Calculations on Hf4Rh5Ir (Cmmm, orthorhombic) with r2SCAN meta-GGA yield an E_form of -0.86 eV/atom.
Calculations on Y8CrV7O32 (I-4, tetragonal) with B3LYP yield an E_form of -3.24 eV/atom.
Calculations on ZnPbBiAs (R3m, rhombohedral) with RPBE (remark: on (11−20)) yield a RPBE electric double-layer capacitance of 15.5 μF/cm² and a potential of zero charge (RPBE) of -0.72 V.
With r2SCAN meta-GGA, we obtain for Os3Si (P4/mmm, tetragonal) a mass per unit volume of 18.62 g/cc, a ΔE vs. competing phases of 135 meV atom⁻¹, an atomization energy per atom of 7.25 eV/atom and a DOS at E_F of 0.46 per eV per atom.
With r2SCAN meta-GGA, we obtain for a (0001)-oriented surface of hexagonal close-packed nickel a work function of 4.93 eV. Experimentally, Ni (Fm-3m) has a work function of 5.35 eV.
With RPBE, we obtain for a (001)-oriented surface of MnP-type palladium monogermanide (remark: perhaps lowered by a distortion) a γ_surf of 0.74 J m⁻².
Calculations on a F interstitial defect (F_i) in Fe2CoSn3 (Cmmm, orthorhombic) with r2SCAN meta-GGA yield a volume change on inserting one F atom of 2.7 Å3 and a F-induced change in net cell magnetic moment (one atom added) of -0.61 μB.
With r2SCAN meta-GGA, we obtain for Y2NiGe4 (Amm2, orthorhombic) (no spin) an E_form of -0.73 eV/atom.